Relaxed structures from a DFT study of Pt on Ga's site in Ga3AlAs4 (P-43m)

They can include metastable forms and reference structures, such as a clean host or a free molecule. Learned potentials proposed many of the starting structures, and made any amorphous part.

A periodic cell (Al6As24Ga17Pt, charge +3), relaxed in HSE06:
48
Lattice="-5.6712 -5.6712 5.6712 -5.6712 5.6712 5.6712 -5.6712 0 -11.3425" pbc="T T T"
As -7.101 1.449 -7.102
As -9.947 4.282 -7.049
Ga -8.481 -2.756 -5.697
Al -11.29 0.016 -5.675
Al -5.589 0.016 -5.668
Ga -8.531 2.91 -5.63
As -7.066 -1.392 -4.27
As -9.931 -4.201 -4.205
As -12.749 -1.457 -4.212
As -9.92 1.423 -4.249
Ga -8.464 0.033 -2.894
Pt -11.35 -2.831 -2.812
Ga -14.21 0.028 -2.759
Ga -2.834 -0.025 -2.829
Ga -11.342 2.848 -2.826
Ga -5.668 2.831 -2.8
As -9.932 -1.456 -1.439
As -4.248 -1.426 -1.412
As -12.763 1.429 -1.398
As -7.098 1.403 -1.4
As -9.919 4.234 -1.401
Ga -8.464 -2.916 0.034
Al -11.396 0.014 0.022
Al -5.674 -0.022 -0.008
Al -0.082 0.019 0.016
Ga -8.494 2.82 0.021
As -7.097 -1.415 1.409
As -9.907 1.386 1.409
As -4.295 1.42 1.431
As -7.087 4.241 1.433
As -9.922 -4.242 1.452
As -12.761 -1.399 1.452
Ga -5.663 -2.849 2.813
Ga -8.503 -0.021 2.841
Ga -2.847 -0.009 2.762
Ga -11.314 2.832 2.819
Ga -14.166 -0.004 2.93
Ga -5.694 2.833 2.869
As -7.09 -4.241 4.237
As -4.259 -1.402 4.245
As -9.911 -1.41 4.277
As -12.712 1.42 4.259
As -7.099 1.385 4.277
Ga -8.544 -2.912 5.651
Al -11.339 -0.024 5.698
Ga -8.514 2.818 5.665
As -9.908 1.397 7.083
As -7.093 4.235 7.091

A periodic cell (Al6As24Ga17Pt, charge +1, net moment 2 μB), relaxed in HSE06:
48
Lattice="-5.6712 -5.6712 5.6712 -5.6712 5.6712 5.6712 -5.6712 0 -11.3425" pbc="T T T"
As -7.081 -1.398 -9.915
As -9.895 -1.395 -7.101
As -7.122 1.519 -7.062
As -9.954 4.279 -7.057
Ga -8.44 -2.798 -5.729
Al -11.326 -0.039 -5.659
Al -5.634 0.052 -5.692
Ga -8.571 2.875 -5.615
As -9.892 -4.152 -4.276
As -7.058 -1.392 -4.286
As -9.944 1.387 -4.233
Ga -8.505 -0.038 -2.856
Pt -11.341 -2.833 -2.832
Ga -14.176 -0.036 -2.817
Ga -2.832 -0.021 -2.837
Ga -11.341 2.842 -2.835
Ga -5.693 2.832 -2.839
As -9.898 -1.513 -1.387
As -4.245 -1.427 -1.409
As -12.737 1.389 -1.437
As -7.11 1.398 -1.427
As -9.927 4.274 -1.428
Al -11.357 -0.035 -0.008
Al -5.678 -0.008 -0.012
Ga -8.514 2.834 -0.013
Ga -8.444 -2.883 0.053
As -9.917 -4.249 1.437
As -12.787 -1.396 1.433
As -7.067 -1.412 1.432
As -9.921 1.393 1.395
As -4.286 1.42 1.412
As -7.089 4.24 1.412
Ga -5.643 -2.838 2.835
Ga -8.505 -0.006 2.835
Ga -2.822 0.05 2.809
Ga -11.32 2.838 2.817
Ga -14.185 0.05 2.861
Ga -5.687 2.835 2.855
As -7.09 -4.248 4.233
As -9.945 -1.412 4.239
As -12.722 1.422 4.257
As -7.086 1.39 4.277
Ga -8.564 -2.883 5.615
Al -5.703 -5.619 5.691
Al -11.334 -0.007 5.683
Ga -8.495 2.834 5.682
As -7.119 -1.516 7.068
As -9.9 1.4 7.096

A periodic cell (Al6As24Ga17Pt, charge -1), relaxed in HSE06:
48
Lattice="-5.6712 -5.6712 5.6712 -5.6712 5.6712 5.6712 -5.6712 0 -11.3425" pbc="T T T"
As -7.058 -1.364 -9.908
Ga -8.457 0.102 -8.476
As -9.848 -1.402 -7.098
As -7.131 1.601 -7.037
Ga -8.38 -2.86 -5.766
Al -5.686 0.09 -5.719
Al -11.309 -5.579 -5.64
Al -11.359 -0.115 -5.642
Ga -8.613 2.813 -5.596
As -9.859 -4.072 -4.32
As -7.041 -1.405 -4.3
As -9.972 1.329 -4.206
As -4.239 1.408 -4.246
Ga -5.716 2.83 -2.879
Pt -11.332 -2.837 -2.845
Ga -8.535 -0.127 -2.811
Ga -2.827 -0.024 -2.844
Ga -11.331 2.829 -2.842
As -12.693 1.328 -1.484
As -7.113 1.386 -1.453
As -9.931 4.31 -1.451
As -9.859 -1.615 -1.355
As -4.239 -1.433 -1.407
Al -11.303 -0.112 -0.046
Al -5.675 0.001 -0.008
Ga -8.521 2.843 -0.047
Ga -8.407 -2.86 0.088
As -12.812 -1.404 1.408
As -9.926 1.392 1.372
As -4.265 1.416 1.399
As -7.085 4.238 1.394
As -7.022 -1.412 1.468
Ga -8.496 0.014 2.827
Ga -14.2 0.102 2.789
Ga -11.32 2.831 2.812
Ga -5.673 2.831 2.843
Ga -5.605 -2.84 2.862
As -7.082 -4.262 4.227
As -9.97 -1.411 4.189
As -12.726 1.417 4.258
As -7.064 1.391 4.285
As -4.284 4.267 4.284
Ga -8.587 -2.861 5.566
Al -11.319 -0.001 5.665
Ga -8.471 2.845 5.7
As -7.138 -1.615 7.012
As -9.88 1.388 7.105
Ga -8.461 -0.125 8.462

A periodic cell (Al6As24Ga17Pt, net moment 3 μB), relaxed in HSE06:
48
Lattice="-5.6712 -5.6712 5.6712 -5.6712 5.6712 5.6712 -5.6712 0 -11.3425" pbc="T T T"
As -9.928 -1.424 -7.082
As -7.094 1.409 -7.085
Ga -8.501 -2.836 -5.671
Al -11.334 0 -5.669
Al -5.658 -0.003 -5.673
Ga -8.51 2.833 -5.672
As -9.923 -4.253 -4.25
As -12.759 -1.42 -4.25
As -7.085 -1.417 -4.255
As -9.926 1.416 -4.25
Pt -11.344 -2.84 -2.829
Ga -14.179 0.004 -2.83
Ga -8.498 0.005 -2.843
Ga -2.833 -0.001 -2.836
Ga -11.34 2.837 -2.835
As -15.595 -1.414 -1.413
As -9.92 -1.418 -1.421
As -4.253 -1.416 -1.417
As -12.755 1.418 -1.419
As -7.08 1.421 -1.421
As -9.917 4.254 -1.419
Ga -8.498 -2.836 -0.001
Al -11.348 0 -0.002
Al -5.671 0 0
Al -0.011 -0.001 0.004
Ga -8.5 2.836 -0.003
As -9.917 -4.254 1.414
As -12.756 -1.423 1.413
As -7.088 -1.411 1.421
As -1.421 -1.419 1.42
As -9.922 1.419 1.414
As -4.254 1.415 1.415
As -7.085 4.254 1.418
Ga -11.332 -2.835 2.829
Ga -5.675 -2.837 2.839
Ga -14.172 -0.001 2.834
Ga -8.505 0.007 2.835
Ga -2.838 -0.004 2.837
Ga -11.341 2.835 2.836
Ga -5.666 2.837 2.834
As -7.091 -4.254 4.256
As -9.923 -1.41 4.251
As -12.753 1.415 4.256
As -7.085 1.419 4.255
Ga -8.509 -2.835 5.67
Al -11.34 0 5.673
Ga -8.508 2.836 5.671
As -9.927 1.421 7.09

A periodic cell (Al6As24Ga17Pt, charge +2, net moment 1 μB), relaxed in DD-RSH-CAM:
48
Lattice="-5.6712 -5.6712 5.6712 -5.6712 5.6712 5.6712 -5.6712 0 -11.3425" pbc="T T T"
As -7.086 -1.402 -9.923
As -7.161 1.511 -7.061
As -9.963 4.289 -7.043
Ga -8.436 -2.774 -5.743
Al -5.621 0.055 -5.703
Al -11.304 -0.026 -5.65
Ga -8.573 2.9 -5.602
As -9.85 -4.164 -4.274
As -7.051 -1.383 -4.3
As -12.738 -1.48 -4.178
As -9.947 1.409 -4.238
Ga -8.484 -0.004 -2.895
Pt -11.34 -2.923 -2.835
Ga -14.2 0 -2.778
Ga -2.831 -0.02 -2.837
Ga -5.666 2.828 -2.816
Ga -11.34 2.857 -2.836
As -9.955 -1.481 -1.481
As -4.251 -1.424 -1.415
As -12.735 1.412 -1.433
As -7.107 1.397 -1.422
As -9.924 4.27 -1.419
Ga -8.482 -2.903 -0.003
Al -11.38 -0.022 -0.017
Al -5.681 -0.013 -0.018
Ga -8.505 2.832 -0.005
As -9.92 -4.248 1.429
As -12.756 -1.401 1.437
As -7.104 -1.414 1.391
As -9.918 1.377 1.382
As -4.3 1.412 1.419
As -7.082 4.243 1.418
Ga -5.67 -2.84 2.813
Ga -8.505 -0.013 2.835
Ga -2.844 0.021 2.793
Ga -11.315 2.838 2.802
Ga -14.159 0.018 2.88
Ga -5.69 2.834 2.867
As -7.087 -4.245 4.242
As -4.254 -1.4 4.24
As -12.706 1.416 4.249
As -9.91 -1.415 4.278
As -7.087 1.375 4.29
Al -5.717 -5.618 5.703
Ga -8.526 -2.899 5.671
Al -11.331 -0.013 5.69
Ga -8.503 2.831 5.673
As -9.906 1.4 7.091

A periodic cell (Al6As24Ga17Pt, charge +1), relaxed in DD-RSH-CAM with forces of up to 0.11 eV/Å left:
48
Lattice="-5.6712 -5.6712 5.6712 -5.6712 5.6712 5.6712 -5.6712 0 -11.3425" pbc="T T T"
As -7.083 -1.361 -9.912
As -7.239 1.587 -7.015
As -9.982 4.298 -7.027
Ga -8.372 -2.784 -5.793
Al -5.662 0.104 -5.731
Al -11.349 -5.569 -5.611
Al -11.32 -0.072 -5.611
Ga -8.635 2.891 -5.554
As -9.758 -4.1 -4.328
As -7.034 -1.374 -4.316
As -9.979 1.394 -4.206
As -12.716 -1.53 -4.12
Ga -8.5 -0.038 -2.886
Pt -11.334 -3.074 -2.845
Ga -14.189 -0.032 -2.787
Ga -2.832 -0.015 -2.835
Ga -5.665 2.828 -2.825
Ga -11.34 2.875 -2.837
As -9.978 -1.533 -1.541
As -12.7 1.394 -1.469
As -4.254 -1.425 -1.412
As -7.118 1.396 -1.436
As -9.928 4.31 -1.428
Al -11.364 -0.069 -0.055
Ga -8.498 -2.886 -0.029
Al -5.691 -0.005 -0.017
Ga -8.518 2.846 -0.02
As -9.916 -4.249 1.418
As -12.759 -1.408 1.431
As -7.109 -1.419 1.389
As -9.928 1.367 1.362
As -4.302 1.41 1.42
As -7.082 4.244 1.416
Ga -5.673 -2.838 2.825
Ga -14.153 0.046 2.839
Ga -8.505 -0.003 2.837
Ga -2.847 0.053 2.839
Ga -11.318 2.839 2.793
Ga -5.688 2.834 2.876
As -4.248 -1.405 4.245
As -12.704 1.415 4.25
As -7.092 -4.246 4.254
As -9.904 -1.419 4.282
As -7.078 1.365 4.311
Ga -8.512 -2.883 5.699
Al -11.323 -0.005 5.689
Ga -8.491 2.845 5.69
As -9.898 1.402 7.106

A periodic cell (Al6As24Ga17Pt, net moment 1 μB), relaxed in DD-RSH-CAM:
48
Lattice="-5.6712 -5.6712 5.6712 -5.6712 5.6712 5.6712 -5.6712 0 -11.3425" pbc="T T T"
As -7.063 -1.344 -9.907
Ga -8.476 0.099 -8.484
As -9.882 -1.383 -7.101
As -7.194 1.592 -6.972
As -9.961 4.289 -7.047
Ga -8.365 -2.799 -5.793
Al -5.675 0.1 -5.696
Al -11.322 -5.571 -5.638
Al -11.334 -0.074 -5.628
Ga -8.631 2.877 -5.546
As -9.798 -4.086 -4.362
As -7.042 -1.383 -4.291
As -12.713 -1.568 -4.212
As -9.978 1.372 -4.195
Pt -11.332 -3.052 -2.835
Ga -14.136 -0.078 -2.831
Ga -8.534 -0.081 -2.834
Ga -2.828 -0.009 -2.831
Ga -5.689 2.838 -2.833
Ga -11.333 2.869 -2.833
As -12.685 1.372 -1.47
As -9.963 -1.567 -1.446
As -4.245 -1.419 -1.399
As -7.118 1.392 -1.434
As -9.933 4.327 -1.426
Ga -8.475 -2.849 0.026
Al -11.334 -0.072 -0.031
Al -5.678 0.008 -0.004
Ga -8.518 2.857 -0.027
As -9.914 -4.244 1.435
As -12.783 -1.387 1.442
As -7.066 -1.408 1.427
As -9.925 1.393 1.378
As -4.273 1.427 1.41
As -7.079 4.251 1.412
Ga -5.633 -2.83 2.842
Ga -8.499 0.011 2.839
Ga -14.186 0.096 2.823
Ga -11.32 2.842 2.817
Ga -5.676 2.837 2.863
As -7.08 -4.243 4.243
As -9.931 -1.407 4.254
As -12.723 1.431 4.269
As -7.071 1.389 4.304
Ga -8.522 -2.851 5.651
Al -11.322 0.008 5.684
Ga -8.478 2.856 5.706
As -9.881 1.393 7.112

A periodic cell (Al6As24Ga17Pt, charge -1, net moment 2 μB), relaxed in DD-RSH-CAM:
48
Lattice="-5.6712 -5.6712 5.6712 -5.6712 5.6712 5.6712 -5.6712 0 -11.3425" pbc="T T T"
As -7.075 -1.369 -9.915
Ga -8.501 0.036 -8.462
As -7.166 1.48 -7.01
Al -11.309 -5.627 -5.658
Ga -8.439 -2.835 -5.729
Al -5.703 0.045 -5.683
Al -11.353 -0.038 -5.633
Ga -8.569 2.836 -5.616
As -9.835 -4.2 -4.336
As -7.072 -1.407 -4.261
As -12.692 -1.485 -4.186
As -9.96 1.4 -4.222
Pt -11.336 -3.034 -2.841
Ga -5.674 -2.838 -2.838
Ga -14.148 -0.039 -2.85
Ga -8.535 -0.041 -2.822
Ga -2.833 0 -2.835
Ga -11.34 2.851 -2.835
As -9.993 -1.485 -1.482
As -7.087 -4.255 -1.409
As -4.259 -1.413 -1.406
As -12.719 1.4 -1.45
As -7.096 1.413 -1.429
As -9.935 4.304 -1.425
Ga -8.531 -2.812 -0.03
Al -11.328 -0.037 -0.035
Al -5.678 0.014 0.002
Ga -8.519 2.853 -0.021
As -9.916 -4.255 1.408
As -12.749 -1.418 1.412
As -7.091 -1.412 1.411
As -9.934 1.41 1.397
As -4.251 1.414 1.41
As -7.079 4.258 1.408
Ga -11.334 -2.836 2.828
Ga -5.674 -2.834 2.843
Ga -14.176 0.033 2.793
Ga -8.505 0.014 2.837
Ga -5.664 2.832 2.837
As -7.092 -4.253 4.264
As -9.92 -1.412 4.262
As -4.26 -1.415 4.261
As -7.074 1.409 4.276
As -4.269 4.263 4.261
Ga -8.479 -2.811 5.701
Al -11.334 0.014 5.671
Ga -8.49 2.853 5.69
As -9.914 1.415 7.1

A periodic cell (Al6As24Ga17Pt, charge -3), relaxed in DD-RSH-CAM:
48
Lattice="-5.6712 -5.6712 5.6712 -5.6712 5.6712 5.6712 -5.6712 0 -11.3425" pbc="T T T"
As -7.065 -1.4 -9.925
Ga -8.473 -0.007 -8.42
As -7.017 1.421 -7.13
As -9.926 -1.451 -7.048
Al -5.739 -0.016 -5.685
Ga -8.467 2.733 -5.73
Ga -8.524 -2.934 -5.633
As -9.924 1.391 -4.255
As -4.243 1.391 -4.299
As -9.965 -4.255 -4.234
As -12.705 -1.447 -4.242
As -7.102 -1.449 -4.235
Pt -11.328 -2.844 -2.853
Ga -5.692 -2.841 -2.808
Ga -8.535 -0.039 -2.782
Ga -2.826 0.007 -2.845
Ga -11.331 2.803 -2.844
As -15.561 -1.448 -1.45
As -9.961 -1.45 -1.447
As -4.251 -1.407 -1.404
As -12.737 1.392 -1.432
As -7.053 1.434 -1.433
As -9.929 4.273 -1.432
Ga -8.53 -2.772 -0.037
Al -16.927 -0.017 0
Al -11.288 -0.028 -0.038
Al -5.662 0.021 0.014
Ga -8.512 2.842 -0.027
As -12.736 -1.455 1.357
As -7.069 -1.409 1.435
As -9.94 1.439 1.422
As -4.201 1.396 1.406
As -7.072 4.264 1.387
Ga -14.188 -0.011 2.733
Ga -11.319 -2.834 2.786
Ga -8.498 0.032 2.831
Ga -5.631 2.832 2.792
Ga -5.675 -2.834 2.87
As -9.927 -1.411 4.227
As -7.051 1.441 4.235
As -7.079 -4.284 4.281
As -12.793 1.395 4.25
Al -11.334 0.023 5.643
Ga -8.461 -2.774 5.69
Al -5.703 -0.029 5.694
Ga -8.482 2.842 5.68
As -9.939 1.434 7.088
Ga -8.458 -0.036 8.438

A periodic cell (Al6As24Ga17Pt, charge -2, net moment 1 μB), relaxed in DD-RSH-CAM:
48
Lattice="-5.6712 -5.6712 5.6712 -5.6712 5.6712 5.6712 -5.6712 0 -11.3425" pbc="T T T"
As -7.066 -1.384 -9.923
Ga -8.473 0.04 -8.455
As -9.891 -1.429 -7.076
As -7.092 1.505 -7.093
Ga -8.449 -2.896 -5.704
Al -5.718 0.042 -5.711
Ga -8.542 2.775 -5.66
Al -11.363 -0.081 -5.637
As -9.914 -4.184 -4.306
As -7.069 -1.422 -4.268
As -4.248 1.398 -4.274
As -9.951 1.361 -4.229
Pt -11.302 -2.852 -2.831
Ga -5.67 -2.835 -2.833
Ga -8.527 -0.07 -2.794
Ga -2.829 -0.009 -2.848
Ga -11.332 2.821 -2.845
As -12.707 1.362 -1.458
As -9.899 -1.491 -1.382
As -4.251 -1.415 -1.404
As -7.077 1.416 -1.439
As -9.932 4.293 -1.438
Ga -8.474 -2.81 0.027
Al -11.293 -0.056 -0.028
Al -16.957 0.024 0.003
Al -5.669 0.013 0.004
Ga -8.514 2.847 -0.034
As -12.773 -1.426 1.387
As -9.931 1.423 1.401
As -4.237 1.407 1.401
As -7.073 4.253 1.392
As -7.043 -1.408 1.451
Ga -11.349 -2.833 2.793
Ga -14.201 0.047 2.759
Ga -8.497 0.023 2.831
Ga -5.657 2.821 2.822
Ga -5.641 -2.84 2.862
As -9.946 -1.407 4.215
As -4.255 4.238 4.246
As -7.08 -4.277 4.25
As -12.765 1.412 4.252
As -7.059 1.404 4.272
Ga -8.518 -2.819 5.631
Al -11.332 0.015 5.652
Ga -8.481 2.841 5.687
As -7.076 -1.543 7.072
As -9.908 1.403 7.095
Ga -8.454 -0.083 8.454

A periodic cell (Al6As24Ga17Pt, charge +3), relaxed in DD-RSH-CAM:
48
Lattice="-5.6712 -5.6712 5.6712 -5.6712 5.6712 5.6712 -5.6712 0 -11.3425" pbc="T T T"
As -7.089 1.45 -7.103
As -9.951 4.287 -7.042
Ga -8.486 -2.758 -5.692
Al -11.287 0.013 -5.672
Al -5.587 0.02 -5.671
Ga -8.526 2.908 -5.634
As -7.062 -1.388 -4.277
As -9.92 1.421 -4.252
As -9.944 -4.199 -4.203
As -12.739 -1.458 -4.214
As -4.254 1.429 -4.221
Ga -8.469 0.025 -2.893
Pt -11.35 -2.828 -2.812
Ga -14.204 0.021 -2.76
Ga -2.834 -0.022 -2.829
Ga -11.341 2.845 -2.825
Ga -5.67 2.831 -2.797
As -9.942 -1.456 -1.437
As -4.25 -1.424 -1.41
As -12.764 1.427 -1.394
As -7.099 1.397 -1.399
As -9.921 4.237 -1.4
Ga -8.468 -2.915 0.028
Al -11.398 0.011 0.02
Al -5.674 -0.022 -0.009
Al -0.084 0.023 0.02
Ga -8.494 2.821 0.02
As -7.096 -1.413 1.403
As -9.909 1.381 1.403
As -4.3 1.417 1.429
As -7.084 4.244 1.431
As -12.761 -1.395 1.451
Ga -5.661 -2.848 2.809
Ga -8.503 -0.023 2.841
Ga -2.843 -0.004 2.764
Ga -11.314 2.832 2.815
Ga -14.171 0.002 2.927
Ga -5.694 2.834 2.873
As -7.086 -4.24 4.239
As -4.26 -1.399 4.245
As -9.912 -1.408 4.283
As -12.706 1.418 4.26
As -7.096 1.38 4.283
Ga -8.54 -2.911 5.657
Al -11.339 -0.024 5.699
Ga -8.514 2.818 5.665
As -9.906 1.39 7.082
As -7.09 4.237 7.091

A periodic cell (Al6As24Ga17Pt, charge +1, net moment 2 μB), relaxed in DD-RSH-CAM:
48
Lattice="-5.6712 -5.6712 5.6712 -5.6712 5.6712 5.6712 -5.6712 0 -11.3425" pbc="T T T"
As -7.078 -1.394 -9.916
As -9.895 -1.39 -7.099
As -7.114 1.523 -7.062
As -9.958 4.284 -7.052
Ga -8.441 -2.799 -5.728
Al -11.325 -0.042 -5.657
Al -5.633 0.056 -5.695
Ga -8.57 2.875 -5.616
As -9.901 -4.147 -4.274
As -7.054 -1.388 -4.292
As -9.946 1.383 -4.236
As -4.249 1.421 -4.235
Ga -8.51 -0.045 -2.857
Pt -11.342 -2.831 -2.831
Ga -14.172 -0.042 -2.818
Ga -2.832 -0.021 -2.837
Ga -11.34 2.841 -2.835
Ga -5.696 2.832 -2.838
As -9.906 -1.516 -1.387
As -4.248 -1.426 -1.407
As -12.735 1.386 -1.435
As -7.111 1.392 -1.426
As -9.93 4.277 -1.427
Al -11.357 -0.039 -0.01
Al -5.679 -0.008 -0.012
Ga -8.514 2.835 -0.015
Ga -8.446 -2.884 0.051
As -12.786 -1.391 1.433
As -7.065 -1.41 1.429
As -9.924 1.388 1.389
As -4.289 1.418 1.41
As -7.087 4.242 1.409
Ga -5.64 -2.837 2.834
Ga -8.505 -0.006 2.835
Ga -2.817 0.054 2.81
Ga -11.32 2.838 2.814
Ga -14.189 0.055 2.86
Ga -5.687 2.835 2.857
As -7.086 -4.249 4.234
As -9.947 -1.41 4.242
As -12.718 1.42 4.259
As -7.083 1.385 4.283
Ga -8.562 -2.883 5.617
Al -5.702 -5.615 5.694
Al -11.333 -0.007 5.684
Ga -8.494 2.834 5.684
As -7.111 -1.519 7.067
As -9.899 1.394 7.095

A periodic cell (Al6As24Ga17Pt, charge -1), relaxed in DD-RSH-CAM:
48
Lattice="-5.6712 -5.6712 5.6712 -5.6712 5.6712 5.6712 -5.6712 0 -11.3425" pbc="T T T"
As -7.054 -1.358 -9.91
Ga -8.452 0.108 -8.475
As -9.847 -1.395 -7.096
As -7.126 1.61 -7.035
Ga -8.376 -2.859 -5.769
Al -5.688 0.095 -5.722
Al -11.306 -5.573 -5.636
Al -11.361 -0.12 -5.641
Ga -8.617 2.814 -5.593
As -9.864 -4.062 -4.321
As -7.037 -1.4 -4.304
As -9.977 1.323 -4.208
As -4.243 1.405 -4.247
Ga -14.126 -0.131 -2.881
Ga -5.72 2.83 -2.882
Pt -11.332 -2.836 -2.845
Ga -8.541 -0.133 -2.811
Ga -2.827 -0.026 -2.844
Ga -11.331 2.83 -2.843
As -12.687 1.322 -1.482
As -7.114 1.38 -1.453
As -9.865 -1.623 -1.354
As -4.242 -1.432 -1.403
As -9.935 4.316 -1.449
Ga -8.523 2.843 -0.051
Al -11.302 -0.117 -0.047
Al -5.676 0.001 -0.009
Ga -8.405 -2.861 0.091
As -12.814 -1.397 1.407
As -9.929 1.388 1.367
As -4.267 1.413 1.397
As -7.082 4.238 1.39
As -7.017 -1.409 1.468
Ga -8.496 0.015 2.828
Ga -14.206 0.108 2.788
Ga -11.32 2.831 2.811
Ga -5.672 2.831 2.845
Ga -5.6 -2.841 2.864
As -7.079 -4.265 4.228
As -9.976 -1.409 4.188
As -12.723 1.414 4.26
As -7.061 1.388 4.29
As -4.288 4.272 4.288
Ga -8.589 -2.863 5.563
Al -11.319 -0.001 5.666
Ga -8.47 2.845 5.703
As -7.132 -1.623 7.01
As -9.879 1.382 7.105

A periodic cell (Al6As24Ga17Pt, net moment 3 μB), relaxed in DD-RSH-CAM:
48
Lattice="-5.6712 -5.6712 5.6712 -5.6712 5.6712 5.6712 -5.6712 0 -11.3425" pbc="T T T"
Ga -8.501 0 -8.506
As -9.93 -1.414 -7.079
As -7.079 1.418 -7.092
Ga -8.508 -2.835 -5.666
Al -11.333 -0.001 -5.662
Al -5.659 0.006 -5.676
Ga -8.502 2.835 -5.677
As -7.081 -1.411 -4.262
As -9.923 1.415 -4.257
As -12.755 4.256 -4.255
As -9.937 -4.245 -4.243
As -12.744 -1.424 -4.246
Pt -11.344 -2.837 -2.83
Ga -5.669 -2.835 -2.836
Ga -14.174 -0.003 -2.829
Ga -8.505 -0.002 -2.844
Ga -2.834 -0.003 -2.837
Ga -11.34 2.832 -2.835
As -15.6 -1.409 -1.407
As -9.935 -1.423 -1.425
As -4.256 -1.414 -1.41
As -12.758 1.417 -1.413
As -7.081 1.414 -1.419
As -9.925 4.257 -1.416
Ga -8.506 -2.838 -0.009
Al -11.348 -0.001 -0.009
Al -5.673 0.001 0.001
Al -0.009 0.008 0.008
Ga -8.505 2.832 -0.004
As -9.921 -4.255 1.414
As -12.753 -1.413 1.409
As -7.087 -1.415 1.414
As -9.928 1.411 1.411
As -4.257 1.412 1.415
As -7.081 4.256 1.41
Ga -11.336 -2.833 2.831
Ga -5.671 -2.835 2.838
Ga -14.18 0.003 2.834
Ga -8.504 0.002 2.835
Ga -5.667 2.837 2.836
As -7.087 -4.255 4.257
As -9.922 -1.413 4.257
As -12.75 1.412 4.256
As -7.078 1.411 4.26
Ga -8.502 -2.838 5.677
Al -11.338 0.001 5.671
Ga -8.504 2.832 5.673
As -9.926 1.413 7.089
